Calculated properties

nitrogen diffusion along the Σ11 (113)[1-10] symmetric tilt grain boundary in face-centered cubic copper was studied in DFT-r2SCAN (remark: this method missed its lab check), where its E_segr vs the solute in its ground-state site in bulk Cu (<0 = bound) equals -0.60 eV.
interface diffusion of O along the Cu(111)‖3C-SiC(111) coincidence interface (Si-terminated 3C-SiC) (near-coincidence 13:9 cell, rotated through 13.9°, SiC layer under -1.4% and -1.4% in-plane strain) was studied in RPBE (remark: the same calculation in r2SCAN missed its lab check; an idealized interface), where its E_segr vs the solute in its ground-state site in bulk Cu (<0 = bound) equals -2.52 eV.
F interface diffusion at the Cu(111) ∥ TaN(0001) CSL interface (WC-type TaN, N termination) (near-coincidence 4:3 cell, rotated through 30°, TaN layer under -0.6% and -0.6% in-plane strain) was studied in DFT-r2SCAN (remark: this method missed its lab check; an idealized interface; some host atoms leave their sites in the lowest form), where its E_segr vs the solute in its ground-state site in bulk Cu (<0 = bound) equals -0.66 eV.
Within RPBE+D4, Cl diffusion along the coincidence interface of Cu(111) with two sheets of graphene (near-coincidence match of 12:13 surface cells, in-plane rotation 16.1°, misfit accommodated by straining graphene -1.5% and -1.5%) (remark: the same calculation in r2SCAN missed its lab check; an idealized interface) is found to have an E_segr vs the solute in its ground-state site in bulk Cu (<0 = bound) of -2.35 eV.